Simulation summary

[RPBE//rev-vdW-DF2] CH3CHCH3 adsorbed on Al/Cu-terminated θ-CuAl2(101) (remark: the same calculation in rev-vdW-DF2 missed its lab check): formation energy relative to CH4(g) and H2(g) = 2.41 eV
[LAK on r²SCAN geometries] non-crystalline In–Ga–Zn oxide with [In]:[Ga]:[Zn] = 2:1:2, O atom (bonded to 3 In; 2.92 Å from the defect) at an O vacancy holding one H (charge -1; as H on metal; the missing O was bonded to 3 In and 1 Ga; nearest metals Ga at 1.8 Å, In at 2.2 Å, In at 2.4 Å, In at 2.5 Å and Ga at 3.4 Å) (remark: such values missed their lab check; a learned potential made the glass; it may ionize in a larger cell; metals trap two of the electrons, and in HSE06 such forms are almost never as stable as charge +1): ¹⁷O NMR quadrupolar coupling parameter C_Q = 5.44 MHz
[rev-vdW-DF2] bilayer of H-WSeTe (Se-W-Te from the bottom) in AbA AcA stacking, stacking listed bottom to top, anions in uppercase (remark: not checked against measurements; sensitive to the choice of valence shells): energy relative to AbA BaB stacking = 87.23 meV per unit cell, vdW gap d_vdW (atomic plane to atomic plane) = 3.917 angstrom
[r²SCAN+rVV10] γ-InSe (R3m) with 2 at.% of the Se sublattice occupied by P (3.4×10^20 cm^-3), bulk layered crystal, periodic array of neutral dopants, site beside 3 In (in its layer's lower half, along z), at the undoped r2SCAN+rVV10 lattice, a competing form, moved to the site beside 3 In (in its layer's upper half, along z), site symmetry 3m (remark: not checked against measurements): relative energy ΔE with respect to the lowest-energy configuration of site symmetry 3m = 0.01 eV, avg. NN bond length at the P atom = 2.513 angstrom, P off-center displacement = 0.06 angstrom